According to r2SCAN+rVV10, hexafluorobutadiene adsorbed on amorphous SiO2 with 4.1 Si-CH3 per nm² (not dissociated, surface concentration 0.69E14 cm-2) (remark: one small patch, and a learned potential made the glass; at best metastable, as a reacted form is lower in r2SCAN+rVV10) has a shortest nonbonded distance from adsorbate F to surface O of 2.72 Å and a largest change in C-F bond length on adsorption of 0.012 Å.